{"formula": "silver nickel bromide (Ag3NiBr8)", "sg": "C2/m", "xc": "r²SCAN+U+rVV10", "highest spin moment in any atom-centred sphere [Bohr magnetons]": 1.64}
{"formula": "strontium silver fluoride (SrAg3F6)", "sg": "Cmmm", "xc": "r2SCAN", "highest spin moment in any atom-centred sphere [Bohr magnetons]": 0.46}
{"formula": "intermetallic MgVPt6", "sg": "P4/mmm", "xc": "r2SCAN", "highest spin moment in any atom-centred sphere [Bohr magnetons]": 1.23}
{"formula": "Ce2SiCl2", "sg": "R-3m", "xc": "r²SCAN+rVV10", "highest spin moment in any atom-centred sphere [Bohr magnetons]": 1.01}
{"formula": "AgCrO4", "sg": "P21/c", "xc": "r2SCAN", "highest spin moment in any atom-centred sphere [Bohr magnetons]": 0.34}
{"formula": "lead osmium fluoride (PbOsF7)", "sg": "P-1", "xc": "r²SCAN+rVV10", "highest spin moment in any atom-centred sphere [Bohr magnetons]": 1.39}
{"formula": "UGeTe4", "sg": "Cmc2_1", "xc": "r²SCAN+rVV10", "highest spin moment in any atom-centred sphere [Bohr magnetons]": 2.13, "stabilization energy of the best altermagnetic state over the best competing magnetic state [meV per magnetic atom]": -0.8}
{"formula": "intermetallic Mn2PdPt9", "sg": "P4/mmm", "xc": "r2SCAN", "highest spin moment in any atom-centred sphere [Bohr magnetons]": 4.09}